Calculated properties

| Formula | Symmetry | Functional | VB1–VB2 splitting [eV] |
|---|---|---|---|
| Ba2SbO2SI | P2_1/m | r²SCAN+rVV10 | 0.26 |